DFT results

With vdW-DF3-opt2, we obtain for alpha-tin monoselenide in No. 62 a calculated least direct gap's slope with the logarithm of the volume of 4.40 eV.